Calculated properties

formula & case & method & remark & result \\
\hline
Si(110):H (1 H per top Si) & etch step (*Si)(*SiH)2Si• + CH3Cl(g) → (*Si)(*SiH)2SiCl + CH3(g) (the dangling bond taking Cl from CH3Cl), 1.25 nm² surface cell & transition-state theory on HSE06-D3(BJ)//r2SCAN+rVV10 with a ωB97M-V cluster correction & r2SCAN+rVV10 missed its lab check on barriers; semilocal DFT tends to lower or remove radicals' barriers & log10 of the rate of crossing the barrier in s⁻¹ (from the gas at 1 Torr, per free site, 25 °C) -2.8; log10 of the rate of crossing the barrier in s⁻¹ (from the gas at 1 Torr, per free site, 250 °C) -0.2; log10 of the rate of crossing the barrier in s⁻¹ (from the gas at 1 Torr, per free site, 600 °C) 1.4; log10 of the rate constant of crossing the barrier in s⁻¹ (from the adsorbed state, 25 °C) 3.5; log10 of the rate constant of crossing the barrier in s⁻¹ (from the adsorbed state, 250 °C) 7.3 \\
α-quartz SiO2(10-10) with 7.6 vicinal silanols per 100 Å² & etch step (*O)2Si(OH)2 + H2O(g) → (*O)Si(OH)3 + *OH (H2O breaking the Si-O back bond, with a neighbouring group of the surface as the proton's relay; once the site has reacted with 1 H2O), 1.31 nm² surface cell & transition-state theory on r2SCAN+rVV10 & this method missed its lab check on barriers; a higher saddle may lie on the way & log10 of the rate of crossing the barrier in s⁻¹ (from the gas at 1 Torr, per free site, 25 °C) -14.2; log10 of the rate of crossing the barrier in s⁻¹ (from the gas at 1 Torr, per free site, 250 °C) -7.8; log10 of the rate of crossing the barrier in s⁻¹ (from the gas at 1 Torr, per free site, 600 °C) -4.3; log10 of the rate constant of crossing the barrier in s⁻¹ (from the adsorbed state, 25 °C) -14.0; log10 of the rate constant of crossing the barrier in s⁻¹ (from the adsorbed state, 250 °C) -3.1; log10 of the rate constant of crossing the barrier in s⁻¹ (from the adsorbed state, 600 °C) 2.6 \\
NH2/NH-terminated β-Si3N4(0001) (6.0 and 6.0 nm⁻², respectively) & reaction N-Si(SiCl3)Cl2* + NH2 → N-Si(SiCl3)Cl(NH2)* + Cl (ligand's substitution by a radical; following N-H* + Si2Cl6 → N-Si(SiCl3)Cl2* + HCl; the grafted Si is bonded to one NH of the surface; SiCl3 = trichlorosilyl), 1.50 nm² supercell & transition-state theory on HSE06-D3(BJ)//r2SCAN+rVV10 & not checked against measurements; a barrierless path may exist & log10 of the rate of crossing the barrier in s⁻¹ (from the gas at 1 Torr, per free site, 100 °C) -2.6; log10 of the rate of crossing the barrier in s⁻¹ (from the gas at 1 Torr, per free site, 200 °C) -1.6; log10 of the rate of crossing the barrier in s⁻¹ (from the gas at 1 Torr, per free site, 300 °C) -1.0; log10 of the rate of crossing the barrier in s⁻¹ (from the gas at 1 Torr, per free site, 400 °C) -0.5; log10 of the rate constant of crossing the barrier in s⁻¹ (from the start of the path, 100 °C) 4.9; log10 of the rate constant of crossing the barrier in s⁻¹ (from the start of the path, 200 °C) 6.3 \\
fluorinated alpha-Al2O3(0001), 10.2 F/nm² & ligand transfer F* + HCOOH → HCOO* + HF, which hands HCOO to a top Al atom (originally bonded to 2 O and 2 F), 1.37 nm² surface cell & transition-state theory on RPBE//r2SCAN+rVV10 & r2SCAN+rVV10 missed its lab check on barriers; a lower path may exist; the starting site has a lower form & log10 of the rate of crossing the barrier in s⁻¹ (from the gas at 1 Torr, per free site, 350 °C) -3.4; log10 of the rate constant of crossing the barrier in s⁻¹ (from the adsorbed state, 150 °C) -2.3; log10 of the rate constant of crossing the barrier in s⁻¹ (from the adsorbed state, 250 °C) 0.6; log10 of the rate constant of crossing the barrier in s⁻¹ (from the adsorbed state, 350 °C) 2.6 \\
Ge(100)-(2×1) with each dimer carrying SH on one atom and H on the other, SH always on the same side of the row & reaction S-H* + InMe3 → S-InMe2* + CH4 (first ligand exchange), 1.28 nm² surface cell & transition-state theory on ωB97M-V//r2SCAN+rVV10 with a CCSD(T) cluster correction & r2SCAN+rVV10 missed its lab check on barriers & log10 of the rate of crossing the barrier in s⁻¹ (from the gas at 1 Torr, per free site, 100 °C) -1.7; log10 of the rate of crossing the barrier in s⁻¹ (from the gas at 1 Torr, per free site, 200 °C) -1.5; log10 of the rate of crossing the barrier in s⁻¹ (from the gas at 1 Torr, per free site, 300 °C) -1.3; log10 of the rate of crossing the barrier in s⁻¹ (from the gas at 1 Torr, per free site, 400 °C) -1.2; log10 of the rate constant of crossing the barrier in s⁻¹ (from the adsorbed state, 100 °C) 2.2; log10 of the rate constant of crossing the barrier in s⁻¹ (from the adsorbed state, 200 °C) 4.4 \\